According to r²SCAN+D3(BJ), SiH4 in C2/c (at 8 GPa) has an onset energy of strong light absorption (abs. coeff. 10/μm) of 6.350 eV, an optical reflectivity at a wavelength of 589 nm of 10.75 %, a refractive index at a wavelength of 589 nm of 1.976, an imaginary refractive index (589 nm) of 0.000, a refractive index at a wavelength of 193 nm of 2.929 and an imaginary refractive index (193 nm) of 0.178.
At the r²SCAN+D3(BJ) level, orthorhombic HfO3 in #63 ((010) plane strained biaxially by -1%) shows an onset energy of strong light absorption (abs. coeff. 10/μm) of 6.311 eV, an optical reflectivity at a wavelength of 589 nm of 11.41 %, a refractive index at a wavelength of 589 nm of 2.020, an imaginary refractive index (589 nm) of 0.000, a refractive index at a wavelength of 193 nm of 2.619 and an imaginary refractive index (193 nm) of 0.198.